r²SCAN predicts that the vacancy-H pair (v_O–Hᵢ) in baddeleyite-type hafnium dioxide (charge -1, at a 4-fold site of O, C1 symmetry, local vibrational mode: the 3rd highest of 3) (remark: may lie within the host's longitudinal optical band) has a proportion of the vibrational mode's kinetic energy localised on the hydrogen of the defect of 0.69, a fractional contribution to the kinetic energy of the mode from one oxygen atom located 2.22 Å from the defect hydrogen of 0.16 and a fractional contribution to the kinetic energy of the mode from one oxygen atom located 2.39 Å from the defect hydrogen of 0.07.
r²SCAN predicts that P on C's site next to interstitial C in 4H-SiC (P63mc) (4H polytype, charge -1, C1 symmetry, local vibrational mode: the highest of 2, an asymmetric C-C-Si stretch) has a proportion of the vibrational mode's kinetic energy localised on the carbon of the defect of 0.66, a modal kinetic energy fraction (one C at 1.47 Å from the defect C) of 0.27, a squared amplitude of the normalized mass-weighted eigenvector on a Si atom 1.70 Å from the defect C of 0.05 and an inclination to the c axis of the motion of the carbon atom in the defect of 68 °.
r²SCAN predicts that the vacancy-H pair (v_Si–Hᵢ) in diamond cubic silicon (charge +1, C3v symmetry, local vibrational mode: the highest of 2, mainly a stretch of Si-H) has a proportion of the vibrational mode's kinetic energy localised on the hydrogen of the defect of 0.97, a squared amplitude of the normalized mass-weighted eigenvector on a Si atom 1.48 Å from the defect H of 0.03 and an angular deviation from ⟨111⟩ of the motion of the hydrogen atom in the defect of 0 °.
r²SCAN predicts that a H interstitial defect (Hᵢ) in alpha-quartz silicon dioxide (P3₂21) (charge +1, C1 symmetry, local vibrational mode: the 2nd highest of 2, a bend or wag of H across its bond to O) (remark: may depend on the cell's size and k-points) has a proportion of the vibrational mode's kinetic energy localised on the hydrogen of the defect of 0.83, a fractional contribution to the kinetic energy of the mode from one oxygen atom located 1.00 Å from the defect hydrogen of 0.09 and an inclination to the c axis of the motion of the hydrogen atom in the defect of 57 °.
r²SCAN gives the Mg-H pair (Mg_Al–Hᵢ) in α-aluminium oxide (R-3c) (charge +2, C1 symmetry, local vibrational mode: the highest of 3, mainly a stretch of O-H) a proportion of the vibrational mode's kinetic energy localised on the hydrogen of the defect of 0.94, a fractional contribution to the kinetic energy of the mode from one oxygen atom located 1.00 Å from the defect hydrogen of 0.06 and an inclination to the c axis of the motion of the hydrogen atom in the defect of 37 °.
r²SCAN predicts that Si replacing N (Si_N) in wurtzite gallium(III) nitride (charge 0, Cs but nearly C3v symmetry, local vibrational mode: the 2nd highest of 3, in a phonon gap) has a proportion of the vibrational mode's kinetic energy localised on the silicon of the defect of 0.61, a squared amplitude of the normalized mass-weighted eigenvector on a Ga atom 2.22 Å from the defect Si of 0.13, a squared amplitude of the normalized mass-weighted eigenvector on a Ga atom 2.23 Å from the defect Si of 0.06, a squared amplitude of the normalized mass-weighted eigenvector on a Ga atom 2.26 Å from the defect Si of 0.04 and an inclination to the c axis of the motion of the silicon atom in the defect of 79 °.
r²SCAN gives the vacancy-H pair (v_O–Hᵢ) in HZO (HfZrO₄) (Pc) (polar orthorhombic phase, Hf and Zr in alternate (001) planes, charge +1, at a 3-fold site of O, C1 symmetry, local vibrational mode: the 3rd highest of 3) (remark: the H fills the vacancy; the structure may be metastable in r2SCAN; may lie within the host's longitudinal optical band) a proportion of the vibrational mode's kinetic energy localised on the hydrogen of the defect of 0.84.
r²SCAN predicts that Si on Ga's site next to Si on Ga's site in InGaZnO4 (P2/m) (Ga and Zn ordered in rows, charge +2, Ci but nearly C2h symmetry, local vibrational mode: the 2nd highest of 8) has a KE(O)/KE(mode) for O at 1.62 Å from defect Si (higher ratio of 2 such atoms) of 0.27, a proportion of the vibrational mode's kinetic energy carried by an O neighbour 1.62 Å away from the Si of the defect (lesser share of 2 such neighbours) of 0.26, a fraction of the mode's kinetic energy on the other of the two defect Si atoms of 0.21 and a fractional contribution of one of the defect's two silicon atoms to the kinetic energy of the mode of 0.21.
r²SCAN predicts that the C-Zn pair (C_O–Zn_Ga) in beta-gallia (C2/m) (charge +3, at a 4-fold site of Ga and a 3-fold site of O, C1 symmetry, local vibrational mode: the 2nd highest of 3) has a proportion of the vibrational mode's kinetic energy localised on the carbon of the defect of 0.72, a fractional contribution to the kinetic energy of the mode from one oxygen atom located 1.29 Å from the defect carbon of 0.14 and a fractional contribution to the kinetic energy of the mode from one oxygen atom located 1.31 Å from the defect carbon of 0.11.
r²SCAN predicts that the Mg-H pair (Mg_Zr–Hᵢ) in monoclinic zirconium oxide (P2₁/c) (charge -1, C1 symmetry, local vibrational mode: the highest of 2, mainly a stretch of O-H) has a proportion of the vibrational mode's kinetic energy localised on the hydrogen of the defect of 0.94 and a fractional contribution to the kinetic energy of the mode from one oxygen atom located 0.99 Å from the defect hydrogen of 0.06.
r²SCAN gives the Ti-H pair (Ti_Si–Hᵢ) in β-silicon nitride (charge +1, C1 symmetry, local vibrational mode: the 3rd highest of 4, a bend or wag of H across its bond to N) a proportion of the vibrational mode's kinetic energy localised on the hydrogen of the defect of 0.89, a fractional contribution to the kinetic energy of the mode from one nitrogen atom located 1.07 Å from the defect hydrogen of 0.06 and an inclination to the c axis of the motion of the hydrogen atom in the defect of 85 °.
r²SCAN predicts that Si on Hf's site next to a vacancy of O in HfSiO4 (I41/amd) (charge +2, Cs symmetry, local vibrational mode: the 2nd highest of 5, mostly of atoms other than the defect's Si, in a phonon gap) has a KE(O)/KE(mode) for O at 1.83 Å from defect Si (higher ratio of 2 such atoms) of 0.25, a fractional contribution to the kinetic energy of the mode from one oxygen atom located 1.89 Å from the defect silicon of 0.16, a mode kinetic energy fraction on the top contributor of 4 nearby Si atoms of 0.13, a squared amplitude of the normalised mass-weighted eigenvector on a nearby Si atom (2nd largest value among 4 such atoms) of 0.08, a fraction of the mode's kinetic energy on a nearby Si atom (3rd largest contribution among 4 such atoms) of 0.04 and a proportion of the vibrational mode's kinetic energy carried by an O neighbour 1.83 Å away from the Si of the defect (lesser share of 2 such neighbours) of 0.03.
r²SCAN predicts that the N-vacancy pair (N_O–v_In) in bixbyite indium sesquioxide (charge +4, C1 symmetry, local vibrational mode: the 2nd highest of 6 found about its light atoms) (remark: further local modes may be missing) has a proportion of the vibrational mode's kinetic energy localised on the nitrogen of the defect of 0.62, a fractional contribution to the kinetic energy of the mode from one oxygen atom located 1.24 Å from the defect nitrogen of 0.19, a fractional contribution to the kinetic energy of the mode from one oxygen atom located 1.23 Å from the defect nitrogen of 0.15, a fractional contribution to the kinetic energy of the mode from one oxygen atom located 1.30 Å from the defect nitrogen of 0.03 and an angular deviation from ⟨111⟩ of the motion of the nitrogen atom in the defect of 17 °.
r²SCAN predicts that interstitial C in diamond-cubic Ge (Fd-3m) (at the measured lattice, charge 0, Cs symmetry, local vibrational mode: the 3rd highest of 3) (remark: the ground state's spin is unsure) has a proportion of the vibrational mode's kinetic energy localised on the carbon of the defect of 0.29, a mode KE fraction on one Ge at 1.93 Å from defect C (higher of 2 values) of 0.21, a fraction of the mode's kinetic energy on a Ge atom 1.93 Å from the defect's C atom (smaller fraction of 2 such atoms) of 0.21, a squared amplitude of the normalized mass-weighted eigenvector on a Ge atom 1.84 Å from the defect C of 0.13 and an angular deviation from ⟨110⟩ of the motion of the carbon atom in the defect of 12 °.
r²SCAN predicts that the H-H pair (Hᵢ–Hᵢ) in 2H-molybdenum(IV) sulfide (P6₃/mmc) (2H polytype, at the measured lattice, charge 0, Ci symmetry, local vibrational mode: the highest of 4, mainly a stretch of H-H) has a fractional contribution of one of the defect's two hydrogen atoms to the kinetic energy of the mode of 0.50, a fraction of the mode's kinetic energy on the other of the two defect H atoms of 0.50 and a vibration angle from the c-axis for the other defect H atom of 85 °.
r²SCAN predicts that B on Ge's site next to interstitial H in zinc-blende SiGe (F-43m) (an ordered alloy, charge 0, C3v symmetry, local vibrational mode: the 3rd highest of 6) has a proportion of the vibrational mode's kinetic energy localised on the boron of the defect of 0.77, a squared amplitude of the normalized mass-weighted eigenvector on a Si atom 1.63 Å from the defect H of 0.09, a largest single-atom fractional contribution to the mode kinetic energy among the 3 Si neighbors 2.08 Å away from the B of the defect of 0.04, a 2nd highest kinetic energy distribution (KED) fraction among the 3 silicon atoms 2.08 Å from the defect's boron of 0.04, a kinetic energy fraction of the mode localised on the 3rd largest contributor of the 3 Si neighbours at 2.08 Å from the defect B of 0.04 and an angular deviation from ⟨111⟩ of the motion of the boron atom in the defect of 0 °.
r²SCAN predicts that Li on Zn's site next to N on O's site in wurtzite ZnO (P63mc) (charge -1, C3v symmetry, local vibrational mode: the 3rd highest of 4, degenerate, in a phonon gap) has a kinetic energy fraction of the mode localised on the 3rd largest contributor of the 3 Zn neighbours at 1.92 Å from the defect N of 0.04 and an inclination to the c axis of the motion of the nitrogen atom in the defect of 0 °.
r²SCAN gives a H interstitial defect (Hᵢ) in wurtzite aluminum nitride (P6₃mc) (charge -1, C3v symmetry, local vibrational mode: the highest of 2, 2-fold degenerate) a proportion of the vibrational mode's kinetic energy localised on the hydrogen of the defect of 0.97.
r²SCAN predicts that the N-N pair (N_O–N_O) in cuprite dicopper oxide (charge -1, D2d symmetry, local vibrational mode: the 2nd highest of 3, 2-fold degenerate) has a fractional contribution of one of the defect's two nitrogen atoms to the kinetic energy of the mode of 0.68, a fraction of the mode's kinetic energy on the other of the two defect N atoms of 0.10, a largest single-atom fractional contribution to the mode kinetic energy among the 4 Cu neighbors 1.80 Å away from the N of the defect of 0.05, a 2nd highest kinetic energy distribution (KED) fraction among the 4 copper atoms 1.80 Å from the defect's nitrogen of 0.04, a kinetic energy fraction of the mode localised on the 3rd largest contributor of the 4 Cu neighbours at 1.80 Å from the defect N of 0.03 and a fraction of the mode's kinetic energy on a Cu atom 1.80 Å from the defect's N atom (4th largest fraction among 4 such atoms) of 0.03.